{"formula": "Ba2MgH2O2", "sg": "I4/mmm", "xc": "HSE06", "cell volume per atom [A^3/atom]": 16.7}
{"formula": "1T-niobium disulphide", "xc": "r2SCAN", "RMS Fermi velocity vF,rms [10⁵ m/s]": 5.00, "plasma frequency ωp along a [eV]": 5.24, "unscreened plasma frequency along b [eV]": 5.24, "plasma energy along the c direction [eV]": 2.42, "average in-plane plasma frequency (r2SCAN) [eV]": 5.24}
{"formula": "MoO3", "sg": "R-3", "case": "temperature: 900, bands: hse06, carriers: electrons, doping: 19", "xc": "AMSET without the carriers' screening of phonons (r2SCAN's bands fitted to HSE06's, with spin-orbit coupling)", "thermoelectric power from AMSET for 10¹⁹ electrons/cm³ at 900 K [μV/K]": -587}
{"formula": "BaMgSn2O6", "sg": "C2/m", "case": "temperature: 300", "xc": "HSE06", "HSE06 κph(300 K) along the crystallographic c axis from the Peierls–Boltzmann equation [W m⁻¹ K⁻¹]": 3.88}
{"formula": "CuAu-type In0.5Ga0.5P", "case": "temperature: 300", "xc": "r2SCAN", "r2SCAN BTE lattice thermal conductivity along c at 300 K [W m⁻¹ K⁻¹]": 52.85}
{"formula": "Bi4As4O11S", "sg": "Pc", "case": "start: r²SCAN", "xc": "GW (G0W0@r2SCAN)", "calculated E_gap [eV]": 3.73}
{"formula": "TaCrNiB2", "sg": "Imm2", "xc": "r2SCAN", "shear modulus G [GPa]": 191, "elastic modulus (E) [GPa]": 465}
{"formula": "Ag3Au3In", "sg": "Imm2", "xc": "r2SCAN", "formation enthalpy [eV per atom]": -0.09}
{"formula": "Ca3Mg2Al4Si4P2", "sg": "C2/m", "xc": "r2SCAN", "energy above the convex hull of competing phases [meV per atom]": 22, "cohesive energy [eV per atom]": 3.90}
{"formula": "Sc2Sn3Te6", "sg": "C2/m", "xc": "r2SCAN+rVV10", "bulk elastic modulus [GPa]": 45}
{"formula": "Li2RhH3", "sg": "Immm", "xc": "r2SCAN", "calculated E_gap [eV]": 0.00}
{"formula": "CdV2O4", "sg": "I41/a", "case": "temperature: 300", "xc": "Boltzmann equation in r2SCAN+U", "average frequency-normalised phonon broadening at 300 K at the r2SCAN+U level [%]": 1.4, "coherence fraction κC/κL at 300 K (r2SCAN+U, BTE) [%]": 3.02}
{"formula": "CuCrSnS3", "sg": "Pnma", "xc": "r2SCAN+rVV10", "mass density [g/cc]": 4.90, "energy above the convex hull of competing phases [meV per atom]": 86, "cohesive energy [eV per atom]": 4.05}
{"formula": "Sr4Ga4Al3Ge16", "sg": "P-43n", "xc": "r2SCAN", "cell volume per atom [A^3/atom]": 22.6}
{"formula": "In2SiTe", "sg": "I-42d", "xc": "r2SCAN+rVV10", "shear modulus G [GPa]": 22, "elastic modulus (E) [GPa]": 58}
{"formula": "BCTSe", "sg": "Ama2", "xc": "derived from AMSET without the carriers' screening of phonons (r2SCAN's bands fitted to HSE06's, with spin-orbit coupling), and from the phonons' Boltzmann equation (r2SCAN+rVV10)", "peak p-type ZT at 300 K with the calculated lattice thermal conductivity": 0.15}
{"formula": "tetrafluoromethane", "sg": "I-43m", "xc": "r2SCAN+rVV10", "net magnetic moment μ [μB per atom]": 0.00}
{"formula": "MoTc2Si (001)", "sg": "P4/mmm", "xc": "PBEsol", "surface formation energy [J/m^2]": 2.25}
{"formula": "HgSe2", "sg": "P3121", "case": "temperature: 300", "xc": "r2SCAN+rVV10", "r2SCAN BTE lattice thermal conductivity along c at 300 K [W m⁻¹ K⁻¹]": 1.16}
{"formula": "La2AlI2", "sg": "P-3m1", "xc": "r2SCAN", "largest atomic magnetic moment [μB]": 0.26, "μ0M [T]": 0.00, "modulus of the electron spin polarization P(EF) [%]": 0.00, "energy advantage of parallel spin alignment over the best alternative arrangement [meV per magnetic atom]": -9.1}
{"formula": "SrZn2O3", "sg": "Imm2", "xc": "r2SCAN", "ε_inf": 3.94, "frequency of the lowest-lying optic mode at the zone centre [cm-1]": 96, "top of the phonon spectrum at Γ with the LO–TO correction applied [cm-1]": 685, "average polar-mode frequency ⟨ω⟩ [cm-1]": 272}
{"formula": "aluminum oxide hydroxide", "sg": "Pmn21", "xc": "r2SCAN, static, by perturbation theory", "powder-averaged static SHG coefficient [pm/V]": 0.49, "maximum static SHG coefficient for parallel polarizations [pm/V]": 0.83}
{"formula": "Ta2Ir2InSb", "sg": "I-42d", "case": "wavelength: 365", "xc": "HSE06 with independent particles, at long wavelengths", "HSE06 independent-particle refractive index in the long-wavelength limit": 3.84, "HSE06 independent-particle birefringence in the long-wavelength limit": 0.004}
{"formula": "MgSc2O4", "sg": "Fd-3m", "xc": "r2SCAN", "shear modulus G [GPa]": 81, "elastic modulus (E) [GPa]": 207}
{"formula": "D022-TiGa3", "sg": "I4/mmm", "xc": "the RPA on formation and cohesion (on r2SCAN's orbitals)", "remark": "from hcp Ti", "random-phase-approximation (RPA) formation energy [eV per atom]": -0.39}
{"formula": "HgTiO3", "sg": "R3c", "xc": "r2SCANh", "calculated Eg (direct) [eV]": 2.65, "mass density [g/cc]": 8.63, "energy above the convex hull of competing phases [meV per atom]": 68}
{"formula": "Hg2In4Sn3 (109)", "sg": "I4/mmm", "xc": "r2SCAN", "surface formation energy [J/m^2]": 0.18}
{"formula": "Rb2AuH", "sg": "Fm-3m", "xc": "r2SCAN", "formation enthalpy [eV per atom]": -0.18}
{"formula": "Pt5TeSe3", "sg": "P3m1", "xc": "vdW-DF3-opt2", "net magnetic moment μ [μB per atom]": 0.00}
{"formula": "PbBiTe4 (01-13)", "sg": "P-3m1", "xc": "r2SCAN", "surface formation energy [J/m^2]": 0.29}
{"formula": "CdZnS4", "sg": "P21/c", "case": "(010) surface", "xc": "r2SCAN", "surface formation energy [J/m^2]": 0.30}
{"formula": "Ag2BeSnS4", "sg": "I-42m", "xc": "r2SCAN", "net magnetic moment μ [μB per atom]": 0.00}